First-principles data

HSE06 on r2SCAN geometries run on a-InGaZnO4, In atom (neighbours O at 2.11, 2.11, 2.13, 2.14 and 2.14 Å; nearest metal Ga at 2.98 Å; 2.37 Å from the defect) at an O vacancy (charge +1; the missing O was bonded to 3 In and 1 Zn; nearest metals In at 2.1 Å, In at 2.3 Å, In at 2.4 Å, Zn at 2.4 Å and Zn at 3.0 Å) (remark: a learned potential made the glass; it may ionize in a larger cell; this form is never the stable one in HSE06) finished: s-projected atomic spin population (PAW sphere) = 0.010 electrons, atomic p spin population (PAW sphere) = 0.007 electrons, d component of the site-projected spin magnetisation (PAW sphere) = 0.004 electrons
HSE06 on r2SCAN geometries run on In-Ga-Zn oxide (amorphous, 3:1:1 metal atomic ratio), In atom (neighbours O at 2.09, 2.09, 2.10, 2.16 and 2.21 Å; nearest metal Zn at 3.09 Å; 4.26 Å from the defect) at an O vacancy holding one H (charge 0; as H on metal; the missing O was bonded to 2 In, 1 Ga and 1 Zn; nearest metals In at 2.0 Å, In at 2.1 Å, In at 2.5 Å, Zn at 2.6 Å and Ga at 3.2 Å) (remark: a learned potential made the glass; this form is never the stable one in HSE06) finished: s-projected atomic spin population (PAW sphere) = 0.001 electrons, atomic p spin population (PAW sphere) = 0.001 electrons, d component of the site-projected spin magnetisation (PAW sphere) = 0.001 electrons
HSE06 on r2SCAN geometries run on In-Ga-Zn oxide (amorphous, 4:1:1 metal atomic ratio), H atom (neighbours Zn at 1.73 Å (which has 4 O); nearest O at 2.21 and 2.54 Å) at interstitial H (charge 0; as H on metal; nearest metals Zn at 1.7 Å, In at 2.7 Å, In at 2.7 Å, In at 2.8 Å and In at 3.0 Å) (remark: a learned potential made the glass; this form is never the stable one in HSE06) finished: s-projected atomic spin population (PAW sphere) = 0.235 electrons
r²SCAN run on amorphous In-Ga-Zn oxide (In:Ga:Zn = 1:4:1), O atom (neighbours Ga at 1.82 Å (which has 4 O), Ga at 1.85 Å (3 O), Zn at 1.89 Å (4 O); 2.93 Å from the defect) at an O vacancy (charge +1; the missing O was bonded to 1 In and 2 Ga; nearest metals Ga at 1.7 Å, Ga at 2.2 Å, In at 2.5 Å, Ga at 3.1 Å and Ga at 3.4 Å) (remark: a learned potential made the glass; this form is never the stable one in HSE06) finished: s-projected atomic spin population (PAW sphere) = 0.006 electrons, atomic p spin population (PAW sphere) = 0.061 electrons
r²SCAN run on amorphous In-Ga-O with In:Ga = 1:5, O atom (neighbours In at 2.06 Å (which has 6 O), In at 2.08 Å (5 O), In at 2.09 Å (5 O); 2.51 Å from the defect) at interstitial H (charge 0; as H on metal; nearest metals Ga at 2.2 Å, Ga at 2.9 Å, In at 3.1 Å, Ga at 3.3 Å and Ga at 3.3 Å) (remark: a learned potential made the glass; the structure isn't a minimum in HSE06; this form is never the stable one in HSE06) finished: s-projected atomic spin population (PAW sphere) = 0.003 electrons, atomic p spin population (PAW sphere) = 0.026 electrons
r²SCAN run on In-Ga-Zn oxide (amorphous, 1:3:2 metal atomic ratio), Ga atom (neighbours O at 1.89, 1.90 and 1.91 Å; nearest metal Zn at 2.99 Å; 1.64 Å from the defect) with the most spin in its sphere at an O vacancy (charge +1; the missing O was bonded to 1 In, 1 Ga and 2 Zn; nearest metals Ga at 1.6 Å, Zn at 1.9 Å, Zn at 2.3 Å, In at 2.7 Å and Ga at 3.5 Å) (remark: a learned potential made the glass; this form is never the stable one in HSE06) finished: s-projected atomic spin population (PAW sphere) = 0.141 electrons, atomic p spin population (PAW sphere) = 0.121 electrons, d component of the site-projected spin magnetisation (PAW sphere) = 0.004 electrons
HSE06 on r2SCAN geometries run on In-Ga-Zn oxide (amorphous, 5:1:3 metal atomic ratio), In atom (neighbours O at 2.15, 2.17, 2.30, 2.32 and 2.45 Å; nearest metal Zn at 3.15 Å; 2.11 Å from the defect) with the most spin in its sphere at an O vacancy (charge +1; the missing O was bonded to 2 In, 1 Ga and 1 Zn; nearest metals In at 2.1 Å, Zn at 2.3 Å, In at 2.6 Å, In at 3.2 Å and Ga at 3.2 Å) (remark: a learned potential made the glass; it may ionize in a larger cell; this form is never the stable one in HSE06) finished: s-projected atomic spin population (PAW sphere) = 0.156 electrons, atomic p spin population (PAW sphere) = 0.071 electrons, d component of the site-projected spin magnetisation (PAW sphere) = 0.004 electrons
LAK on r2SCAN geometries run on In-Ga-Zn oxide (amorphous, 5:1:6 metal atomic ratio), O atom (neighbours Zn at 1.91 Å (which has 4 O), Zn at 1.92 Å (3 O), In at 2.07 Å (5 O); 2.58 Å from the defect) at interstitial H (charge 0; as H on metal; nearest metals Zn at 1.7 Å, Zn at 1.8 Å, Ga at 2.9 Å, In at 3.0 Å and Zn at 3.1 Å) (remark: a learned potential made the glass; the structure isn't a minimum in HSE06; this form is never the stable one in HSE06) finished: s-projected atomic spin population (PAW sphere) = 0.002 electrons, atomic p spin population (PAW sphere) = 0.091 electrons
r²SCAN run on amorphous In-Ga-O with In:Ga = 1:1, O atom (neighbours Ga at 1.87 Å (which has 3 O), In at 2.26 Å (6 O), In at 2.27 Å (6 O), In at 2.39 Å (6 O); 2.6 Å from the defect) at an O vacancy (charge +1; the missing O was bonded to 1 In and 2 Ga; nearest metals Ga at 1.9 Å, Ga at 2.0 Å, In at 2.5 Å, In at 2.9 Å and Ga at 3.2 Å) (remark: a learned potential made the glass; it may ionize in a larger cell; this form is never the stable one in HSE06) finished: s-projected atomic spin population (PAW sphere) = 0.009 electrons, atomic p spin population (PAW sphere) = 0.053 electrons
LAK on r2SCAN geometries run on In-Ga-Zn oxide (amorphous, 1:1:2 metal atomic ratio), In atom (neighbours O at 2.13, 2.14, 2.30, 2.33 and 2.35 Å; nearest metal Zn at 2.92 Å; 2.11 Å from the defect) with the most spin in its sphere at an O vacancy (charge +1; the missing O was bonded to 2 In and 2 Zn; nearest metals Zn at 2.0 Å, In at 2.1 Å, In at 2.3 Å, Zn at 2.4 Å and In at 3.2 Å) (remark: a learned potential made the glass; this form is never the stable one in HSE06) finished: s-projected atomic spin population (PAW sphere) = 0.081 electrons, atomic p spin population (PAW sphere) = 0.053 electrons, d component of the site-projected spin magnetisation (PAW sphere) = 0.002 electrons
LAK on r2SCAN geometries run on a-In2O3, In atom (neighbours O at 2.08, 2.12, 2.14, 2.20, 2.30 and 2.35 Å; nearest metal In at 3.04 Å; 4.64 Å from the defect) at an O vacancy (charge +1; the missing O was bonded to 3 In; nearest metals In at 2.0 Å, In at 2.1 Å, In at 2.5 Å, In at 3.4 Å and In at 3.7 Å) (remark: a learned potential made the glass; this form is never the stable one in HSE06) finished: s-projected atomic spin population (PAW sphere) = 0.001 electrons, atomic p spin population (PAW sphere) = -0.001 electrons, d component of the site-projected spin magnetisation (PAW sphere) = 0.000 electrons
HSE06 on r2SCAN geometries run on amorphous Ga-Zn-O with Ga:Zn = 5:1, Ga atom (neighbours O at 1.87, 1.94, 2.02 and 2.04 Å; H at 1.68 Å; nearest metal Ga at 3.02 Å; 1.68 Å from the defect) at an O vacancy holding one H (charge 0; as H on metal; the missing O was bonded to 3 Ga; nearest metals Ga at 1.5 Å, Ga at 1.8 Å, Ga at 2.1 Å, Ga at 3.2 Å and Ga at 3.7 Å) (remark: a learned potential made the glass; this form is never the stable one in HSE06) finished: s-projected atomic spin population (PAW sphere) = 0.023 electrons, atomic p spin population (PAW sphere) = 0.035 electrons, d component of the site-projected spin magnetisation (PAW sphere) = 0.008 electrons
r²SCAN run on amorphous Ga-Zn-O with Ga:Zn = 1:2, Zn atom (neighbours O at 1.93, 1.94, 2.00 and 2.29 Å; nearest metal Zn at 2.91 Å; 1.99 Å from the defect) at an O vacancy (charge +1; the missing O was bonded to 1 Ga and 3 Zn; nearest metals Ga at 1.6 Å, Zn at 2.0 Å, Zn at 2.2 Å, Zn at 2.3 Å and Zn at 3.2 Å) (remark: a learned potential made the glass; this form is never the stable one in HSE06) finished: s-projected atomic spin population (PAW sphere) = 0.006 electrons, atomic p spin population (PAW sphere) = 0.011 electrons, d component of the site-projected spin magnetisation (PAW sphere) = 0.011 electrons
LAK on r2SCAN geometries run on amorphous In-Ga-Zn oxide (In:Ga:Zn = 1:2:1), Ga atom (neighbours O at 1.87, 1.88, 1.89, 1.94 and 2.11 Å; nearest metal Ga at 2.92 Å; 3.05 Å from the defect) at interstitial H (charge 0; as H on metal; nearest metals Ga at 1.7 Å, Ga at 2.7 Å, In at 2.9 Å, Ga at 3.0 Å and Ga at 3.1 Å) (remark: a learned potential made the glass; this form is never the stable one in HSE06) finished: s-projected atomic spin population (PAW sphere) = -0.001 electrons, atomic p spin population (PAW sphere) = -0.001 electrons, d component of the site-projected spin magnetisation (PAW sphere) = 0.000 electrons
HSE06 on r2SCAN geometries run on amorphous Ga-Zn-O with Ga:Zn = 1:1, H atom (neighbours Ga at 1.56 Å (which has 2 O), Ga at 1.96 Å (4 O); nearest O at 2.30 and 2.50 Å) at an O vacancy holding one H (charge 0; as H on metal; the missing O was bonded to 1 Ga and 2 Zn; nearest metals Ga at 1.6 Å, Zn at 1.7 Å, Zn at 2.3 Å, Ga at 3.2 Å and Ga at 3.4 Å) (remark: a learned potential made the glass; this form is never the stable one in HSE06) finished: s-projected atomic spin population (PAW sphere) = 0.039 electrons
r²SCAN run on amorphous In-Zn-O with In:Zn = 1:5, H atom (neighbours Zn at 1.67 Å (which has 4 O), Zn at 1.72 Å (3 O); nearest O at 2.33 and 2.37 Å) at interstitial H (charge 0; as H on metal; nearest metals Zn at 1.7 Å, Zn at 1.7 Å, Zn at 2.5 Å, Zn at 2.9 Å and Zn at 3.0 Å) (remark: a learned potential made the glass; the structure isn't a minimum in HSE06; this form is never the stable one in HSE06) finished: s-projected atomic spin population (PAW sphere) = 0.142 electrons
r²SCAN run on In-Ga-Zn oxide (amorphous, 2:3:1 metal atomic ratio), Ga atom (neighbours O at 1.82, 1.83, 1.88 and 1.91 Å; H at 2.19 Å; nearest metal Ga at 3.06 Å; 2.19 Å from the defect) at interstitial H (charge 0; as H on metal; nearest metals Zn at 1.8 Å, Ga at 2.2 Å, In at 2.5 Å, Ga at 3.2 Å and Ga at 3.4 Å) (remark: a learned potential made the glass; the structure isn't a minimum in HSE06; this form is never the stable one in HSE06) finished: s-projected atomic spin population (PAW sphere) = -0.004 electrons, atomic p spin population (PAW sphere) = -0.002 electrons, d component of the site-projected spin magnetisation (PAW sphere) = 0.007 electrons
r²SCAN run on amorphous Ga-Zn-O with Ga:Zn = 1:5, O atom (neighbours Ga at 1.86 Å (which has 3 O), Zn at 2.01 Å (4 O), Zn at 2.04 Å (4 O), Zn at 2.05 Å (4 O); 2.9 Å from the defect) at an O vacancy (charge +1; the missing O was bonded to 2 Ga and 1 Zn; nearest metals Ga at 1.6 Å, Zn at 2.0 Å, Ga at 2.9 Å, Zn at 3.0 Å and Ga at 3.4 Å) (remark: a learned potential made the glass; this form is never the stable one in HSE06) finished: s-projected atomic spin population (PAW sphere) = 0.006 electrons, atomic p spin population (PAW sphere) = 0.058 electrons
HSE06 on r2SCAN geometries run on In-Ga-Zn oxide (amorphous, 2:1:1 metal atomic ratio), In atom (neighbours O at 2.11, 2.13, 2.15, 2.21 and 2.30 Å; nearest metal Ga at 3.04 Å; 2.28 Å from the defect) at an O vacancy (charge +1; the missing O was bonded to 2 In and 2 Zn; nearest metals In at 2.1 Å, Zn at 2.2 Å, In at 2.3 Å, Zn at 2.5 Å and Zn at 3.5 Å) (remark: a learned potential made the glass; it may ionize in a larger cell; this form is never the stable one in HSE06) finished: s-projected atomic spin population (PAW sphere) = 0.029 electrons, atomic p spin population (PAW sphere) = 0.016 electrons, d component of the site-projected spin magnetisation (PAW sphere) = 0.006 electrons
LAK on r2SCAN geometries run on amorphous In-Zn-O with In:Zn = 1:2, O atom (neighbours Zn at 1.97 Å (which has 4 O), Zn at 2.01 Å (3 O), In at 2.21 Å (5 O), In at 2.27 Å (6 O); 3.26 Å from the defect) at an O vacancy (charge +1; the missing O was bonded to 3 Zn; nearest metals Zn at 1.7 Å, Zn at 1.8 Å, Zn at 2.1 Å, Zn at 2.9 Å and Zn at 3.2 Å) (remark: a learned potential made the glass; it may ionize in a larger cell; this form is never the stable one in HSE06) finished: s-projected atomic spin population (PAW sphere) = 0.006 electrons, atomic p spin population (PAW sphere) = 0.045 electrons
r²SCAN run on amorphous In-Zn-O with In:Zn = 2:1, In atom (neighbours O at 2.13, 2.17, 2.17, 2.21, 2.21 and 2.24 Å; nearest metal Zn at 3.13 Å; 4.57 Å from the defect) at interstitial H (charge 0; as H on metal; nearest metals Zn at 1.7 Å, In at 2.3 Å, Zn at 2.4 Å, Zn at 2.6 Å and In at 3.2 Å) (remark: a learned potential made the glass; the structure isn't a minimum in HSE06; this form is never the stable one in HSE06) finished: s-projected atomic spin population (PAW sphere) = -0.001 electrons, atomic p spin population (PAW sphere) = 0.002 electrons, d component of the site-projected spin magnetisation (PAW sphere) = 0.003 electrons
HSE06 on r2SCAN geometries run on amorphous In-Ga-Zn oxide (In:Ga:Zn = 2:1:2), Zn atom (neighbours O at 1.98, 2.01, 2.06 and 2.11 Å; nearest metal In at 2.97 Å; 2.02 Å from the defect) at an O vacancy (charge +1; the missing O was bonded to 2 Ga and 1 Zn; nearest metals Ga at 1.7 Å, Zn at 2.0 Å, Ga at 2.3 Å, Zn at 3.0 Å and In at 3.1 Å) (remark: a learned potential made the glass; it may ionize in a larger cell; this form is never the stable one in HSE06) finished: s-projected atomic spin population (PAW sphere) = 0.007 electrons, atomic p spin population (PAW sphere) = 0.011 electrons, d component of the site-projected spin magnetisation (PAW sphere) = 0.009 electrons
r²SCAN run on a-Ga2O3, Ga atom (neighbours O at 1.91, 1.92, 1.94, 2.04 and 2.10 Å; nearest metal Ga at 2.98 Å; 4.47 Å from the defect) at an O vacancy (charge +1; the missing O was bonded to 3 Ga; nearest metals Ga at 1.7 Å, Ga at 2.0 Å, Ga at 2.8 Å, Ga at 3.1 Å and Ga at 3.4 Å) (remark: a learned potential made the glass; it may ionize in a larger cell; this form is never the stable one in HSE06) finished: s-projected atomic spin population (PAW sphere) = 0.025 electrons, atomic p spin population (PAW sphere) = 0.014 electrons, d component of the site-projected spin magnetisation (PAW sphere) = 0.001 electrons
LAK on r2SCAN geometries run on amorphous In-Ga-Zn oxide (In:Ga:Zn = 4:2:3), O atom (neighbours Zn at 1.98 Å (which has 4 O), Zn at 2.01 Å (5 O), In at 2.13 Å (5 O), In at 2.24 Å (5 O); 2.95 Å from the defect) at an O vacancy (charge +1; the missing O was bonded to 4 In; nearest metals In at 2.2 Å, In at 2.3 Å, In at 2.4 Å, In at 2.5 Å and In at 3.2 Å) (remark: a learned potential made the glass; it may ionize in a larger cell; this form is never the stable one in HSE06) finished: s-projected atomic spin population (PAW sphere) = 0.005 electrons, atomic p spin population (PAW sphere) = 0.036 electrons
r²SCAN run on amorphous In-Ga-Zn oxide (In:Ga:Zn = 3:1:2), O atom (neighbours Ga at 1.82 Å (which has 4 O), Ga at 1.90 Å (5 O), In at 2.40 Å (6 O), In at 2.45 Å (4 O); 2.19 Å from the defect) at an O vacancy (charge +1; the missing O was bonded to 2 In, 1 Ga and 1 Zn; nearest metals In at 1.7 Å, In at 1.9 Å, Ga at 2.2 Å, Zn at 3.0 Å and Ga at 3.4 Å) (remark: a learned potential made the glass; it may ionize in a larger cell; this form is never the stable one in HSE06) finished: s-projected atomic spin population (PAW sphere) = 0.008 electrons, atomic p spin population (PAW sphere) = 0.070 electrons
r²SCAN run on In-Ga-Zn oxide (amorphous, 1:1:4 metal atomic ratio), Zn atom (neighbours O at 1.92, 1.94 and 2.03 Å; nearest metal Zn at 2.84 Å; 1.9 Å from the defect) at an O vacancy (charge +1; the missing O was bonded to 4 Zn; nearest metals Zn at 1.9 Å, Zn at 2.1 Å, Zn at 2.3 Å, Zn at 3.1 Å and In at 3.5 Å) (remark: a learned potential made the glass; this form is never the stable one in HSE06) finished: s-projected atomic spin population (PAW sphere) = 0.037 electrons, atomic p spin population (PAW sphere) = 0.037 electrons, d component of the site-projected spin magnetisation (PAW sphere) = 0.009 electrons
HSE06 on r2SCAN geometries run on amorphous In-Ga-Zn oxide (In:Ga:Zn = 2:1:3), Zn atom (neighbours O at 1.90, 1.94 and 2.09 Å; H at 1.70 Å; nearest metal In at 3.04 Å; 1.7 Å from the defect) at an O vacancy holding one H (charge 0; as H on metal; the missing O was bonded to 2 In and 1 Zn; nearest metals Zn at 1.8 Å, In at 2.1 Å, In at 2.3 Å, In at 3.4 Å and Zn at 3.4 Å) (remark: a learned potential made the glass; it may ionize in a larger cell; this form is never the stable one in HSE06) finished: s-projected atomic spin population (PAW sphere) = 0.010 electrons, atomic p spin population (PAW sphere) = 0.012 electrons, d component of the site-projected spin magnetisation (PAW sphere) = 0.003 electrons
LAK on r2SCAN geometries run on In-Ga-Zn oxide (amorphous, 3:2:1 metal atomic ratio), In atom (neighbours O at 2.12, 2.14, 2.16, 2.16 and 2.43 Å; nearest metal Ga at 3.06 Å; 2.77 Å from the defect) at an O vacancy holding one H (charge 0; as H on metal; the missing O was bonded to 1 In, 1 Ga and 1 Zn; nearest metals Ga at 1.9 Å, In at 2.0 Å, Zn at 2.3 Å, In at 2.8 Å and Ga at 3.0 Å) (remark: a learned potential made the glass; it may ionize in a larger cell; this form is never the stable one in HSE06) finished: s-projected atomic spin population (PAW sphere) = 0.027 electrons, atomic p spin population (PAW sphere) = 0.019 electrons, d component of the site-projected spin magnetisation (PAW sphere) = 0.008 electrons
HSE06 on r2SCAN geometries run on In-Ga-Zn oxide (amorphous, 1:3:6 metal atomic ratio), Zn atom (neighbours O at 1.85, 1.90 and 2.00 Å; H at 1.81 Å; nearest metal Zn at 2.83 Å; 1.81 Å from the defect) at interstitial H (charge 0; as H on metal; nearest metals Zn at 1.8 Å, Zn at 1.8 Å, Zn at 2.1 Å, Zn at 2.4 Å and Ga at 3.0 Å) (remark: a learned potential made the glass; the structure isn't a minimum in HSE06; this form is never the stable one in HSE06) finished: s-projected atomic spin population (PAW sphere) = -0.007 electrons, atomic p spin population (PAW sphere) = 0.018 electrons, d component of the site-projected spin magnetisation (PAW sphere) = 0.038 electrons